Simulation summary

formula; space group; method; result
hexagonal V4SnSiC2; #187; r2SCAN; "absorption of a small sphere in water (400 to 700 nm) 14 μm²/μm³; absorption of a small sphere in water (700 to 1350 nm) 5.3 μm²/μm³"
orthorhombic Mn2ScO5; #55; r²SCAN+U; "hole mass (along a) 1.5 m_e; hole mass (along b) 2.7 m_e; hole mass (along c) 17 m_e"